First-principles data

Crystal & Symmetry & System & Theory & Remark & Surface energy γ [J m⁻²] \\
\hline
(110)-oriented HfPtNiIn surface & F$\bar{4}$3m, cubic & 4.5 Å thick & HSE & doubtful: it includes the strain energy of another functional's geometry & 1.5 \\
In2Al3P5 & R3m & (11-20) surface, 4.0 Å film & PBEsol+D3(BJ) & doubtful: it includes the strain energy of another functional's geometry & 0.9 \\
rutile-type PdF2 & P42/mnm & (001) surface, 8.7 Å film & GGA-PBEsol & - & 0.6 \\
(101)-oriented delta′-dititanium nitride surface & I4$_{1}$/amd, tetragonal & 14.9 Å thick & r²SCAN & - & 2.6 \\
(010)-oriented YNbN$_{2}$ surface & Pnma, orthorhombic & 8.1 Å thick & LDA & doubtful: it includes the strain energy of another functional's geometry & 2.4 \\
(110)-oriented Sc$_{2}$IrAl surface & P4/mmm, tetragonal & 7.0 Å thick & r2SCAN+rVV10 & doubtful: it includes the strain energy of another functional's geometry & 1.7 \\
(11$\bar{2}$0)-oriented ordered PdIn$_{0.5}$Ga$_{0.5}$ surface & P6$_{3}$/mmc, hexagonal & 8.3 Å thick & HSE & doubtful: it includes the strain energy of another functional's geometry & 1.2 \\
(10$\bar{1}$0)-oriented Nb$_{2}$Co$_{3}$Ge surface & P6$_{3}$/mmc, hexagonal & 4.2 Å thick & GGA-PBEsol & - & 3.0 \\
(010)-oriented ordered Sn$_{0.5}$Ge$_{0.5}$Te surface & Cm, monoclinic & 8.6 Å thick & GGA-PBEsol & - & 0.3 \\
Y2GaTe & R-3m & (11-20) surface, 10.1 Å film & GGA-PBEsol & - & 1.1 \\
potassium tetrachloroferrate(III) & P2$_{1}$/c, monoclinic & (001) surface, 9.7 Å thick & HSE & - & 0.0 \\
(100)-oriented zirconium disulfide surface & P2$_{1}$/m, monoclinic & 14.4 Å thick & HSE & - & 0.2 \\